DFT results

RPBE ΔSCF on r2SCAN+rVV10 geometries run on clean (111) surface of rhodium, surface Rh atom (bonded to 9 Rh, and to 2 C of the adsorbate; 0.2 Å above the adsorbate-free surface's top heavy atom; one of 2 alike) beside intact adsorbed Ru(EtCp)2, 1.01 nm⁻² coverage (remark: its lab check passed, but had no case like this; partly dissociated, with a bond stretched by over 18%) finished: Rh 3d5/2 binding energy (referenced to the Fermi level, calibrated to one measured line) = 307.17 eV, Rh 3d5/2 binding energy shift relative to the substrate peak = -0.05 eV